Q: What does r²SCAN+rVV10 give for monoclinic Rb4AsBr3 in P21?
A: The density is 3.54 g/cm³, the energy above competing phases is 32 meV/atom and the cohesive energy is 2.95 eV/atom.

Task: estimate the r²SCAN result for orthorhombic Ba2ZrSe2S2 in Pbam.
Answer: density 4.65 g/cm³, energy above competing phases 156 meV/atom and cohesive energy 5.00 eV/atom

Q: What does r²SCAN+rVV10 give for monoclinic InGa3(BO3)4 in C2/c?
A: The density is 5.00 g/cm³, the energy above competing phases is 31 meV/atom and the cohesive energy is 5.91 eV/atom.

Task: estimate the r²SCAN+rVV10 result for trigonal K2ScTe2 in P-3m1.
Answer: density 3.22 g/cm³, energy above competing phases 108 meV/atom, cohesive energy 3.38 eV/atom and states at Fermi level 0.32 per eV per atom

Task: estimate the r²SCAN result for Hf7N8 in P-1.
Answer: density 12.39 g/cm³, energy above competing phases -5 meV/atom, cohesive energy 7.43 eV/atom and states at Fermi level 0.20 per eV per atom

Q: What does r²SCAN+rVV10 give for kyanite (Al2SiO5)?
A: The density is 3.69 g/cm³, the energy above competing phases is -12 meV/atom and the cohesive energy is 6.58 eV/atom.
Experiment gives it a density of 3.674 g/cm³ (kyanite, end-member composition).

Task: estimate the r²SCAN result for monoclinic PbAl2O4 (lead aluminate) in Cm.
Answer: density 5.62 g/cm³ and cohesive energy 5.72 eV/atom
Experimentally, PbAl2O4 (P21) has a density of 5640 kg/m³.

Q: What does r²SCAN+rVV10 give for cubic FeHfTe in F-43m?
A: The density is 11.14 g/cm³, the energy above competing phases is 249 meV/atom and the cohesive energy is 5.08 eV/atom.

Task: estimate the GGA-PBEsol result for cubic Zn8B12O25 in P-43m.
Answer: density 4.29 g/cm³ and energy above competing phases 19 meV/atom

Q: What does r²SCAN give for trigonal CoTi3V4S14 in P3?
A: The density is 3.59 g/cm³, the energy above competing phases is 32 meV/atom and the cohesive energy is 4.79 eV/atom.

Q: What does r²SCAN give for silicon-I?
A: The density is 2.32 g/cm³, the energy above competing phases is 1 meV/atom and the cohesive energy is 4.67 eV/atom.
Experiment gives Si (Fd-3m) a density of 2.32 g/cm³ (diamond, 295 K) and a cohesive energy of 4.63 eV per atom (experimental).

Task: estimate the r²SCAN result for monoclinic Ti9GeS16 in C2/m.
Answer: density 3.38 g/cm³, energy above competing phases 22 meV/atom, cohesive energy 5.06 eV/atom and states at Fermi level 0.49 per eV per atom

Task: estimate the r²SCAN+U result for hexagonal WO3 (tungsten(VI) oxide) in P63cm.
Answer: density 6.38 g/cm³ and energy above competing phases 11 meV/atom
Measurements on WO3 (P21/c) find a density of 7.16 g/cm³ (specific gravity).

Q: What does r²SCAN give for hexagonal MnNi3 in P63/mmc?
A: The density is 8.54 g/cm³, the energy above competing phases is 32 meV/atom, the cohesive energy is 4.47 eV/atom and the states at Fermi level is 0.65 per eV per atom.

Task: estimate the r²SCAN result for trigonal Ni9BC4N in P3m1.
Answer: density 6.91 g/cm³, energy above competing phases 90 meV/atom, cohesive energy 5.65 eV/atom and states at Fermi level 0.65 per eV per atom

Task: estimate the r²SCAN result for ZrTi3O8 in C222.
Answer: density 4.14 g/cm³, energy above competing phases 33 meV/atom and cohesive energy 6.94 eV/atom

Task: estimate the r²SCAN result for LaCoSi in P4/nmm.
Answer: density 6.19 g/cm³, energy above competing phases -69 meV/atom, cohesive energy 5.08 eV/atom and states at Fermi level 0.30 per eV per atom

Q: What does r²SCAN+rVV10 give for cubic In2S3 (indium(III) sulfide) in Ia-3?
A: The density is 4.74 g/cm³, the energy above competing phases is 48 meV/atom and the cohesive energy is 3.63 eV/atom.
When In2S3 (I41/amd) is measured, the density is 4.63 g/cm³ and the cohesive energy is 3.45 eV per atom (heats of formation).

Task: estimate the r²SCAN result for triclinic Ba3LaBC25F5 in P1.
Answer: density 3.86 g/cm³, energy above competing phases 33 meV/atom, cohesive energy 6.96 eV/atom and states at Fermi level 0.18 per eV per atom

Q: What does r²SCAN give for rhombohedral ZnAlMoO4 in R3m?
A: The density is 5.85 g/cm³, the energy above competing phases is 35 meV/atom and the cohesive energy is 5.49 eV/atom.

Q: What does r²SCAN give for orthorhombic Ga2GeO5 in Pnma?
A: The density is 5.10 g/cm³, the energy above competing phases is 33 meV/atom and the cohesive energy is 4.92 eV/atom.
Experimentally, Ga2GeO5 (Pnnm) has a density of 4.98 g/cm³.

Task: estimate the r²SCAN+rVV10 result for monoclinic SrAu2BiSb in P21/m.
Answer: density 10.24 g/cm³, energy above competing phases 43 meV/atom, cohesive energy 3.54 eV/atom and states at Fermi level 0.22 per eV per atom

Task: estimate the r²SCAN result for ramsdellite titanium dioxide in Pnma.
Answer: density 3.90 g/cm³, energy above competing phases 57 meV/atom and cohesive energy 6.72 eV/atom
Measurements on it find a density of 3.87 g/cm³ (TiO2-R (ramsdellite)). Measurements on TiO2 (phase not stated) find a cohesive energy of 435 kcal/mol.

Q: What does r²SCAN give for Sc2ON in P4/mmm?
A: The density is 4.48 g/cm³, the cohesive energy is 6.66 eV/atom and the states at Fermi level is 0.255 per eV per atom.

Q: What does GGA-PBEsol give for cubic ThMo2 in Fd-3m?
A: The density is 11.75 g/cm³, the energy above competing phases is 137 meV/atom and the states at Fermi level is 0.79 per eV per atom.

Task: estimate the r²SCAN result for ScZr2HgB5 in P-3m1.
Answer: density 7.33 g/cm³, energy above competing phases 24 meV/atom, cohesive energy 6.10 eV/atom and states at Fermi level 0.31 per eV per atom

Task: estimate the r²SCAN+rVV10 result for trigonal Na2La2Th5 in P-3m1.
Answer: density 8.22 g/cm³, energy above competing phases 30 meV/atom, cohesive energy 4.69 eV/atom and states at Fermi level 0.98 per eV per atom

Task: estimate the r²SCAN result for trigonal Hf3TaCd2B6 in P3m1.
Answer: density 11.13 g/cm³, energy above competing phases 89 meV/atom, cohesive energy 6.26 eV/atom and states at Fermi level 0.22 per eV per atom

Task: estimate the r²SCAN+D4 result for triclinic Ge16PF31 in P1.
Answer: density 3.86 g/cm³ and energy above competing phases 80 meV/atom

Q: What does r²SCAN give for Li2CaZr2N4 in R-3m?
A: The density is 4.69 g/cm³, the energy above competing phases is 0 meV/atom and the cohesive energy is 5.49 eV/atom.

Task: estimate the r²SCAN result for rhombohedral NiIr3Si3As in R3 (spin-restricted).
Answer: density 12.15 g/cm³, cohesive energy 5.64 eV/atom and states at Fermi level 0.375 per eV per atom

Task: estimate the r²SCAN result for Pd5Te in C2/m.
Answer: density 11.43 g/cm³, energy above competing phases 25 meV/atom, cohesive energy 3.98 eV/atom and states at Fermi level 0.71 per eV per atom